Simulation summary

At the HSE06 on r2SCAN+rVV10 geometries level, a vacuum-separated HfO2 (001) slab containing 3 cation planes and constructed from the non-centrosymmetric orthorhombic structure (space group Pca2_1) (polar axis: c, supercell: 1×2, negative-to-positive face transfer: 1 O²⁻ per 52 Å²) (remark: not checked against measurements; it may have no barrier to the lower form; only metastable) shows a surface energy (mean of both faces) of 1.9 J/m2, an energy relative to the bulk monoclinic (P21/c) phase of 1130.4 meV per cation, an energy change from the bare film (per pair of charges put on the faces, negative if favorable) of -2.149 eV, a vacuum level at the polarization's positive face minus that at its negative face of 0.84 eV and a change in ionisation energy from the bare film (from the bulk band edge, mean of both faces) of 0.62 eV.